When tetragonal CdZn₂HgS₄ (space group I-4, #82) (fixed CdZn₂HgSe₄ cell) is calculated with HSE, the calculated band gap is 1.65 eV.
When chalcopyrite CuBSe₂ (space group I-42d, #122) ((001) biaxial strain, ε = -1.5%) is calculated with HSE, the photon energy at which the absorption coefficient reaches 10 μm⁻¹ is 3.657 eV, the optical reflectance for 589 nm light is 23.21 %, the real part of the complex refractive index at 589 nm is 2.859, the imaginary part of the refractive index at 589 nm is 0.000, the real part of the complex refractive index at 193 nm is 2.224 and the imaginary part of the refractive index at 193 nm is 1.909.
When hexagonal BaSb (space group P6₃/mmc, #194) is calculated with HSE, the calculated band gap is 0.00 eV.
We ran GGA-PBEsol on hexagonal MgTiTe₂ (space group P6₃/mmc, #194) (fixed MgZrTe₂ cell) and found that its isotropic shear modulus μ (Hill approximation) is 30.29 GPa, its E_Hill is 75.84 GPa, its C11 is 82.70 GPa, its C12 is 28.23 GPa, its C13 is 34.91 GPa and its C33 is 100.5 GPa.
When cubic LiLuNiSn (space group F-43m, #216) is calculated with MS0, the volume is 16.2 Å3/atom.
When orthorhombic Cd₃Mg₂Se₄Te (space group Imm2, #44) is calculated with GGA-PBEsol, the volume is 28.4 Å3/atom.
We ran GGA-PBEsol on α-CsPbBr₃ and found that its isotropic shear modulus μ (Hill approximation) is 8.71 GPa, its E_Hill is 23.00 GPa, its structural energy difference relative to the Pnma form is 21.06 meV atom⁻¹, its Poisson's ratio (Hill) is 0.321 and its polycrystalline P-wave velocity is 2.631 km s⁻¹. Experiment gives CsPbBr3 (Pnma) a Young's modulus of 15.8 GPa.
When eta-AuSn₄ (space group Ccce, #68) (sheared by +5.4% between the [001] and [100] axes) is calculated with LDA, the near-Fermi-level density of states (DOS, window half-width ≈ 0.2 eV) is 0.429 states/eV per atom, the energy difference ΔE with respect to the unstrained lattice is 9.368 meV atom⁻¹ and the tangential stress is 2.069 GPa.
We ran r²SCAN on rhombohedral CdHg₃S₂Te₂ (space group R3m, #160) (+2% axial strain in the [1-100] direction) and found that its mean strain normal to the load axis is -0.709 %.
We ran r²SCAN on Ag2HgGeSSe3 (space group Cm) and found that its enthalpy of formation is -0.26 eV/atom.
When tetragonal La₂RhPt₃Si₄ (space group P-4m2, #115) is calculated with PET-OMAD-S (machine-learned potential), the lowest optical phonon frequency at Γ (imaginary shown as negative) is 72.64 1/cm.
We ran r²SCAN on orthorhombic LuZr₄In (space group Cmmm, #65) and found that its near-Fermi-level density of states (DOS, window half-width ≈ 0.2 eV) is 1.003 states/eV per atom.
When KNa2Cl3 (space group P-3m1) is calculated with PET-OMAD-S (machine-learned potential), the volume is 24.6 Å3/atom.
We ran r²SCAN on tetragonal Zr₅In₂Cd (space group I4/mmm, #139) and found that its near-Fermi-level density of states (DOS, window half-width ≈ 0.2 eV) is 0.793 states/eV per atom.
We ran LDA on orthorhombic InGa₃Al₂N₆ (space group C222, #21) and found that its volume is 11.5 Å3/atom.
When LiInGeSe4 (space group I-4) is calculated with HSE, the enthalpy of formation is -0.71 eV/atom.